1. theta-Al2O3 (C2/m), aluminum-site vacancy, charge +1, spin 1, on the Al site with 4 O at a mean 1.77 Å, about C1 symmetry, nucleus: Al with 6 O at 1.84 to 2.00 Å, 1.89 Å from the atom with the most spin, mean of 2 alike: PBEsol on HSE06 geometries (remark: the state is in doubt) aluminum-27 nuclear quadrupole coupling eQV_zz/h 3.35 MHz, local spin population from Voronoi analysis -0.004 electrons
2. wurtzite AlN (P63mc), Al on N's site, charge 0, spin 1, about C3v symmetry, nucleus: Al with 3 N at 1.86 to 1.87 Å and 1 Al at 2.32 Å, 2.32 Å from the atom with the most spin, mean of 3 alike: HSE06 hybrid DFT aluminum-27 nuclear quadrupole coupling eQV_zz/h 5.92 MHz, EFG asymmetry (V_xx − V_yy)/V_zz 0.45, local spin population from Voronoi analysis 0.221 electrons, local s-channel spin population (PAW-sphere projection) 0.026 electrons, p-projected spin magnetization within the atom's PAW sphere 0.065 electrons, d contribution to the site's PAW-sphere spin magnetisation 0.019 electrons